DFT results

With HSE06 on r2SCAN+rVV10 geometries, we obtain for N in place of O at the 180° domain wall on (010) in polar orthorhombic (Pca21) HfO2 (with the tetragonal pattern kept and the polar layers in register, charge -1, defect at (0.25, 0.75, 0.25) of the non-polar parent's cell, 3-fold O site, one defect per 106 Å² of wall, wall moving with oxygen staying in its cation tetrahedron) (remark: not checked against measurements) a barrier to domain-wall motion in the defect-free reference, same wall area of 0.504 eV.
With RPBE//rev-vdW-DF2, we obtain for the ε-TaN(10-11) surface reaction NH3(ad) + I(ad) → NH2(ad) + HI(ad) (N termination) a transition-state energy relative to the separately adsorbed reactants of 2.40 eV.
Calculations on off-center F on Nb's site in Nb [Im-3m] with r2SCAN + defect scattering theory yield a residual resistivity per atomic percent in the dilute limit of 5.90 μΩ cm per at.%.
With r2SCAN+rVV10, we obtain for the reaction As-As + H2O → As-OH + H-As of one molecule with one As-As bond in non-crystalline As2Se3 (at one 2.57 Å bond picked as typical, with the attacked As bonded to 2 Se and 1 As, and the leaving As to 2 Se and 1 As at angles of 96° and 97° to the bond) (remark: this method missed its lab check on reaction energies; a learned potential made the glass) a ΔEr with respect to the isolated gas molecule and the empty glass host (exothermic if < 0) of 0.71 eV.
Calculations on the reaction [C2H3O2]* + MoF6 → F* + [C2H3O2]MoF5* at a full inhibitor layer of acetic acid (bound by AcOH → C2H3O2* + ½ H2; 5.6 per nm²), less one molecule per cell, on bare TiN(100) (1.78 nm² cell) with r2SCAN+rVV10 (remark: not checked against measurements; other bonds change too) yield an energy change of reaction from isolated reactants to adsorbed products of -1.98 eV.
Calculations on the aqueous reaction CH3C(O)OOH + SiF3(Si(SiH3)3) → CH3COOH + SiF3(OSi(SiH3)3) (undissociated species, c = 1 mol/L, pure H2O as implicit solvent only) with DLPNO-CCSD(T)/CBS//B3LYP-D4 plus ωB97M-V/SMD solvation (remark: checked against only a few measurements) yield a Gibbs free energy of reaction at 25 °C of -510.7 kJ/mol.
With r2SCAN + a Boltzmann size-effect model, we obtain for Li [Fm-3m] ((001) top surface, current along [110], single crystal with fully diffuse surfaces) a film resistivity ρ at t = 5 nm, T = 295 K of 15.5 μΩ-cm, a film resistivity ρ at t = 10 nm, T = 295 K of 12.3 μΩ-cm and a film resistivity ρ at t = 20 nm, T = 295 K of 10.5 μΩ-cm.
With r2SCAN+rVV10, we obtain for aminated monoclinic HfO2(001), with 3.8 bridging NH2 and 3.8 bridging OH per nm², after adsorbing 5.7 HF per nm² (1.05 nm² cell) (remark: a rebuilt layer, which a real surface needn't reach; the starting surface has a lower form) a mean Bader charge before the modification, lifted surface N bonded to 1 H of the added atoms of -1.33 e and a mean Bader charge after the modification, lifted surface N bonded to 1 H of the added atoms of -1.12 e.
With r2SCAN+rVV10//rev-vdW-DF2, we obtain for the reaction SiCl2I* → SiClI* + Cl* on Si-terminated ZrSi2(021) (axes c < a < b) (remark: the same calculation in rev-vdW-DF2 missed its lab check; the barrier may be too low, as DFT didn't follow the whole path) a reaction barrier measured from the adsorbed reactant of 0.43 eV.
Calculations on P replacing S (PS) in wurtzite CdS [P6_3mc, hexagonal] with DFT-HSE06 (remark: a charge may not be stable; not checked against measurements) yield a luminescence band width at 300 K for capture of an electron by the defect with charge 0 of 0.36 eV.
With PBE0-D3(BJ)//ωB97X-D3(BJ), we obtain for the gas-phase dissociation SiF2ClBr → SiFClBr + F (remark: not checked against measurements) a ΔE_diss(0 K) of 6.41 eV.
Calculations on one Co atom on free-standing monolayer 1H-WSe2 with one Se vacancy in the upper face (where it lands from below) with r2SCAN+rVV10 yield a QB(Co) of 0.48 e, a Hirshfeld atomic spin moment, Co of 1.68 Bohr magnetons, a net spin moment of 1 Bohr magnetons, a shortest cobalt–selenium distance of 2.25 Å and a shortest cobalt–tungsten distance of 2.64 Å.
With PBE0-D3(BJ) on r2SCAN+rVV10 geometries, we obtain for the reaction Al-N + H2O → Al-OH + H-N of one molecule with one Al-N bond in non-crystalline AlN (at one 1.86 Å bond picked for a low product, with the attacked Al bonded to 4 N, and the leaving N to 4 Al at angles of 94°, 101° and 139° to the bond) (remark: a learned potential made the glass) a calculated HOMO–LUMO gap at Γ of the initial molecule-free cell of 4.45 eV.
Calculations on the reaction Br2* → 2 Br* on Mo/Si-terminated tetragonal MoSi2(110) with harmonic transition-state theory on RPBE//rev-vdW-DF2 (remark: no saddle, as the path falls straight to the products; a reactant or product has no intact minimum) yield a log10 of the reverse rate constant in s⁻¹ at 300 °C, per site at unit coverages of 4.3.
With rev-vdW-DF2, we obtain for the reaction (Cp)* → cyclo[CCHCHCHCH]* + H* on Rh(111) a C-H bond length in the transition state (breaking bond) of 1.71 Å, a transition-state imaginary-mode wavenumber with immobile slab atoms, sign dropped of 803 cm⁻¹, a net charge on the adsorbate at the saddle point (Bader partitioning) of -0.22 e and a ZPVE correction to the forward barrier height of -0.18 eV.
Calculations on the elementary step H2* + F* → HF* + H* on RhAl(110) with mixed Al/Rh termination with optB88-vdW//rev-vdW-DF2 (remark: the same calculation in rev-vdW-DF2 missed its lab check) yield a transition-state energy relative to the separately adsorbed reactants of 0.74 eV.
With RPBE, we obtain for the fcc Ir(111) / δ-Ni2Si(010) junction (stacking from bottom to top, 11:2 coincidence cell, strain ≤ 2%, close-packed rows rotated by 1° from one crystal to the next) (remark: the same calculation in r2SCAN missed its lab check; an idealized interface) an adhesion work of Ni2Si atop Ir of 3.47 J/m².
With PBE0-D3(BJ)//ωB97X-D3(BJ), we obtain for dissociative electron attachment to gas-phase AlCl2(AsH3) producing AlCl2⁻ and AsH3 (remark: not checked against measurements) a thermodynamic threshold energy at 0 K of -1.74 eV.
Calculations on pseudomorphic Fe on bare TaC(100) (3 monolayers) with r2SCAN+rVV10 yield a WF of 4.04 eV, a d_min(first layer–C_sub) of 1.91 Å, a mean Bader charge per first-layer atom of 0.10 e, a size of the outermost atomic layer's Hirshfeld spin moment, per atom of 3.19 Bohr magnetons and a d-band center of the top layer relative to the Fermi level of -1.25 eV.
Calculations on a C atom (in C2H6Al; bonded to 3 H and Al, and to Ru of the surface) of reacted AlHMe2 (split into C2H6Al (on Ru) and H (on Ru)) on bare (110) face of RuAl (at a coverage of 1.00/nm²) with r2SCAN ΔSCF on r2SCAN+rVV10 geometries (remark: not checked against measurements; other products may be lower) yield a core-level C 1s binding-energy shift (relative to C bonded to 3 H and Al in gaseous AlHMe2, after adding the adsorbate-free surface's work function) of -1.39 eV, an initial-state part of the C 1s shift (relative to C bonded to 3 H and Al in gaseous AlHMe2, after adding the adsorbate-free surface's work function) of 1.55 eV and a final-state (screening) part of the C 1s shift (relative to C bonded to 3 H and Al in gaseous AlHMe2, after adding the adsorbate-free surface's work function) of -2.94 eV.
Calculations on the gas-phase dissociative electron attachment e⁻ + PO2(OH) → PO(OH) + O⁻ with r2SCAN-D4//ωB97X-D3(BJ) (remark: not checked against measurements) yield a thermodynamic threshold energy at 0 K of 3.63 eV.
With LAK + Boltzmann transport with a constant relaxation time, we obtain for Ba3 Cr1 N3 [P6_3/m, hexagonal] (r2SCAN-relaxed structure) (remark: the same calculation in r2SCAN missed its lab check on Hall coefficients for a constant mean free path; the structure isn't fully relaxed; a component's sign depends on the scattering that is assumed; so anisotropic that a polycrystal's value can lie far from the mean; numerically unsure, as it hardly conducts in one direction) an ordinary Hall effect (OHE) coefficient in a weak a-axis magnetic field at 295 K (negative for electrons) of 18.5 ×10⁻¹⁰ m³/C, an ordinary Hall coefficient R0 in the low-field limit (T = 295 K, H ∥ c, negative for electrons) of 584 ×10⁻¹⁰ m³/C and a low-field ordinary Hall constant at 295 K, averaged over field directions (positive if hole-like) of 207 ×10⁻¹⁰ m³/C.
With transition-state theory on HSE06-D3(BJ)//r2SCAN+rVV10, we obtain for MoF6 adsorbed on a full inhibitor layer of butylphosphonic acid (bound by BuPO3H2 + OH* → PC4H10O3* + H2O; 3.4 per nm²) on amorphous SiO2 with 4.1 OH per nm² (1.45 nm² cell) (remark: not checked against measurements; one patch of a glass that a learned potential made; the slab has a lower form; with estimated vibrations) a molecular desorption activation energy from the local Arrhenius slope at 400 °C of 0.44 eV, a common logarithm of k_des in s⁻¹ for the molecularly adsorbed species leaving intact at 250 °C of 11.9 and a common logarithm of k_des in s⁻¹ for the molecularly adsorbed species leaving intact at 400 °C of 12.9.
Calculations on a shorted FeCAP made of (001)-oriented Pca21 Hf0.5Zr0.5O2 and Rh(111) electrodes (8-cation-plane slab with ordered cations, fcc Rh epitaxially strained to the slab, atomically abrupt contacts, no domain walls, zero of polarization at cubic fluorite) with TASK on r2SCAN+rVV10 geometries (remark: the same calculation in HSE06 missed its lab check; the electrode is strained by up to 5.4%) yield a conduction-band offset from the electrode Fermi level (P away from the interface) of 2.72 eV, a φBn at the interface where P points from the film into the electrode of 3.03 eV, a Schottky barrier for holes ΦBp (P away from the contact) of 2.63 eV and a φBp at the interface where P points from the film into the electrode of 2.32 eV.
Calculations on YAgSb2 [P4/nmm] (r2SCAN structure) with LAK yield a ρλ along the a axis at constant λ of 18.0 ×10⁻¹⁶ Ω m², a ρλ along the c axis at constant λ of 79.9 ×10⁻¹⁶ Ω m² and a constant-mean-free-path ρλ (harmonic mean over the three principal axes) of 24.3 ×10⁻¹⁶ Ω m².
With PBEsol on rescaled r2SCAN geometries, we obtain for a freestanding 0.43-nm-thick (0001)-oriented thin film of Os [P6_3/mmc, hexagonal] (2 monolayers, 300 K, transport along [1-100]) (remark: not checked against measurements) a width-normalized ballistic conductance of 9.27 G₀/nm, a Sharvin conductance per unit area of 1.67 ×10¹⁵ S/m², a ballistic conductance per unit area relative to bulk of 1.47 and a relative conductivity σ/σ_bulk (constant-τ approximation, same τ for both) of 1.07.
With scalar-relativistic r2SCAN, we obtain for a single gas-phase pair of neutral N and K atoms (lowest state identified, atoms colliding head-on, vs. initial relative kinetic energy) (remark: not checked against measurements) a distance of closest approach at 1 eV of 1.733 Å, a distance of closest approach at 3 eV of 1.497 Å, a distance of closest approach at 10 eV of 1.178 Å, a distance of closest approach at 30 eV of 0.957 Å, a distance of closest approach at 100 eV of 0.741 Å and a distance of closest approach at 300 eV of 0.541 Å.
Calculations on the gas-phase dissociation Ir(EtCp)2⁻ → Ir(EtCp) + EtCp⁻ with ωB97M-V//ωB97X-D3(BJ) (remark: not checked against measurements) yield a ΔE_diss(0 K) of 3.43 eV.
With harmonic transition-state theory on RPBE//rev-vdW-DF2, we obtain for the reaction SiH4* + Cl* → SiH3* + HCl* on Co/Si-terminated CoSi(100) a lg(kf/s⁻¹) at 200 °C, site-normalised, unit coverages of 5.8, a lg(kf/s⁻¹) at 300 °C, site-normalised, unit coverages of 7.0, a lg(kf/s⁻¹) at 400 °C, site-normalised, unit coverages of 7.9 and a log10 of the reverse rate constant in s⁻¹ at 300 °C, per site at unit coverages of 11.8.
Calculations on the reaction Ru(dmbd)(CO)3 → C9H9O3Ru* + H* (by C-H scission; Ru(dmbd)(CO)3 = tricarbonyl(2,3-dimethylbutadiene)ruthenium) at a full inhibitor layer of butylphosphonic acid (bound by BuPO3H2 → PC4H10O3* + ½ H2; 5.7 per nm²), less one molecule per cell, on bare Ru(0001) surface (cell footprint 1.57 nm², gas pressure set to 10 Pa) with transition-state theory on r2SCAN+rVV10 (remark: not checked against measurements; from a constrained structure, not a true saddle; the final products' energy is unknown; the reference layer relaxed to a lower form; with estimated vibrations) yield a base-10 logarithm of the per-site net rate in s⁻¹ at 150 °C, assuming no competing reactions of -40.5, a base-10 logarithm of the per-site net rate in s⁻¹ at 250 °C, assuming no competing reactions of -33.3 and a base-10 logarithm of the per-site net rate in s⁻¹ at 350 °C, assuming no competing reactions of -28.4.
Calculations on a stack of amorphous Al2O3 between TiN(001) electrodes with 5.2 more O per nm² (interface 2) with DFT-HSE06 (remark: one small model of the interface; this method failed its lab check on electron barriers) yield a barrier for holes between the metal Fermi level and the oxide valence band edge of 3.21 eV.
With DFT-HSE06, we obtain for B3 C1 Nb3 [Cmcm, orthorhombic] (r2SCAN-relaxed structure, c < a < b) an areal ballistic conductance for transport normal to the (111) plane of 0.509 ×10¹⁵ S/m².